| Formula | Symmetry | Case | Functional | Electron work function [eV] |
|---|---|---|---|---|
| CoNiCu2 | I-4m2 | (100) surface, 3.5 Å film | GGA-PBEsol | 4.85 |